Computed values

## β-TaNO [P2$_{1}$/c, #14], -3.6% [001] uniaxial strain, lateral dimensions fixed
DFT (r2SCAN) results
average nearest-neighbour interatomic distance: 2.021 Å
shortest Ta–X distance (X in the first shell): 2.014 Å
largest Ta–ligand distance in the first coordination shell: 2.143 Å

## CuO (cupric oxide) [P4/nmm, #129], in the unit cell of SnO
rev-vdW-DF2 results
average nearest-neighbour interatomic distance: 1.944 Å
mean Cu-site bond distance (CN = 4): 1.944 Å

## ordered Ga$_{0.8}$Al$_{0.2}$P$_{0.4}$As$_{0.6}$ [R3m, #160], +1% (0001) biaxial strain
GFN1-xTB (tight binding) results
total energy per atom referenced to zero strain: 1.846 meV per atom
⟨σ$_{∥}$⟩ (tension positive): 1.253 GPa

## AlBNP [P-6m2, #187]
rVV10 results
remark: doubtful: it relaxed to a cell whose proportions differ from the given one's by over 8%
G$_{VRH}$: 43.33 GPa
isotropic Young's modulus in the Voigt–Reuss–Hill (VRH) scheme: 108.8 GPa
elastic stiffness constant C$_{11}$: 405.6 GPa
elastic stiffness constant C$_{12}$: 138.8 GPa
elastic stiffness constant C$_{13}$: 0.34 GPa

## spinel CdIn2Se4 [Fd-3m]
hybrid DFT (HSE06) results
remark: doubtful: the step to a band edge, which was taken from another method's bands, may not hold here
calculated E$_{g}$^dir: 1.058 eV
measured: CdIn2Se4 (β): smallest direct gap 1.49 eV (300 K, unpolarized, absorption)

## ordered Sn$_{0.2}$Si$_{0.8}$C [P3m1, #156]
TPSS results
remark: doubtful: it includes the strain energy of another functional's geometry
heat of formation: -0.03 eV/atom

## Sr2ZrIrO6 [P4/mmm]
DFT-PBE results
spin polarization near E$_{F}$: -9.94 %

## Ta3Ru2 [P4/mmm], +0.5% biaxial strain in the (100) plane
DFT-PBE results
D(E) averaged from about 0.2 eV below to about 0.2 eV above E$_{F}$: 0.957 states/eV per atom